Simulation summary

1. amorphous Si3N4 with 4.3 NH2 and 4.3 NH per nm², O atom (in C9H10O2Ru; bonded to C) of reacted RuCpEt(CO)2 (inserted into a surface Si-N bond), coverage 0.86 per nm²: HSE06 ΔSCF on r2SCAN+rVV10 geometries (remark: its lab check passed, but had no case like this; one small patch, and a learned potential made the glass; the surface is metastable, as it has a lower form; other products may be lower) core-level O 1s binding energy (from the vacuum level of the adsorbate-free surface, calibrated to one measured line) 536.31 eV
2. monoclinic HfO$_{2}$($\bar{1}$11) hydroxylated to 2.3 bridged and 2.3 terminal OH groups/nm², O atom (bonded to Mo) of intact adsorbed MoO2Cl2, surface coverage 0.76 nm⁻²: HSE06 ΔSCF on r2SCAN+rVV10 geometries (remark: its lab check passed, but had no case like this) core-level O 1s binding energy (from the vacuum level of the adsorbate-free surface, calibrated to one measured line) 536.07 eV, core-level O 1s binding-energy shift (relative to the substrate's own line) 0.87 eV